A C atom (in CF; bonded to F, and to 4 Mo of the surface) of reacted CF2 (split into CF (on Mo) and F (on Mo)) on clean Mo(110) (at a coverage of 0.89/nm²) was studied in RPBE ΔSCF on r²SCAN+rVV10 geometries (remark: not checked against measurements; other products may be lower), where its work-function-corrected C 1s binding energy shift vs. C with 2 bonded F neighbours in CF₂ vapour (Φ of the adsorbate-free surface added) equals -9.01 eV.

A C atom (in C14H17Ru; bonded to H, 2 C and Ru; one of 8 alike) of the adsorbed product of the step Ru(EtCp)2 → C14H17Ru* + H* (Ru(EtCp)2 dissociates at a C-H bond of an ethyl's CH3) on Ir(111), with a quarter layer of O in fcc hollows (2×2) (coverage 0.98 per nm²) was studied in r²SCAN ΔSCF on r²SCAN+rVV10 geometries (remark: not checked against measurements; the product may have lower forms; the hole is probably overscreened in this small cell; a charge-transfer final state, so the main line may lie higher), where its ΔE_B(C 1s) after adding the work function Φ of the adsorbate-free surface, relative to C bound to H, 2 C and Ru in gaseous (EtCp)2Ru (1.43, 1.43 and 2.18 Å from its non-H neighbors) equals 0.02 eV and its final-state (screening) part of the C 1s shift (relative to C bonded to H, 2 C and Ru in gaseous Ru(EtCp)2, 1.43, 1.43 and 2.18 Å from its heavy neighbours, after adding the adsorbate-free surface's work function) equals -1.27 eV.

Within HSE06 ΔSCF on r²SCAN+rVV10 geometries, a C atom (bonded to 3 H and C) of intact adsorbed butanal on dried a-SiO₂ with strained, exposed Si atoms and 1.4 free OH groups per nm² (at a coverage of 0.69/nm²) (remark: not checked against measurements; one small patch, and a learned potential made the glass; the surface is metastable, as it has a lower form; at best metastable, as a reacted form is lower) is found to have a core-level C 1s binding-energy shift (relative to C bonded to 3 H and C in gaseous butanal) of 0.38 eV.

Within HSE06 ΔSCF on r²SCAN+rVV10 geometries, a C atom (in C2H6AlO3; bonded to 3 H and Al) of the adsorbed product of the step O-AlMe2* + O3 → O-AlMe(OOOMe)* (earlier: AlMe3 monomer binds at O-H and loses Me as CH4) on hydroxylated α-Al2O3(0001), with 15.3 bridging OH per nm² (coverage 0.73 per nm²) (remark: not checked against measurements; the product may have lower forms) is found to have a C 1s XPS chemical shift vs. gas-phase Al(CH3)3 (its C bonded to 3 H and Al) of -2.28 eV.